1. Ni4GeSi3 (Pm, No. 6): SevenNet-l3i5 (machine-learned potential) (remark: without LO-TO splitting) top zone-centre optical mode 362 cm^-1
2. Pt3Pd3GeSi2 (P-62m), +1.2% biaxial strain in the (0001) plane: PBE average volume per atom 15.2 Å^3/atom
3. HfTi2V2N5 (R-3m), +0.8% uniaxial strain along [0001]: PBEsol density of states N(E) averaged over approximately EF ± 0.2 eV 0.496 states/eV per atom, ΔE vs. the undeformed cell 0.627 meV atom⁻¹, uniaxial tensile stress (negative in compression) 2.883 GPa
4. TaNbO5 (I4mm): r2SCAN formation energy per atom -2.82 eV atom⁻¹